Computed values

formula	space group	case	theory	no-phonon line energy for electron trapping by the defect in charge state +1 [eV]	relaxation energy for electron capture in charge state +1 [eV]	average phonon energy ⟨ħω⟩ for electron trapping at a defect of charge +1 [meV]	HR factor S, lower limit (e⁻ capture, charge state +1)	classical electron capture barrier ΔEb (initial charge +1) [eV]	emission peak energy for radiative electron capture in charge state +1 [eV]
inverse spinel O4SnZn2	P4122, no. 91	Be_Zn center, on the 4a site with 6 O neighbours at a mean 2.13 Å	DD-RSH-CAM	2.99	1.38	51	27.3	0.47	1.61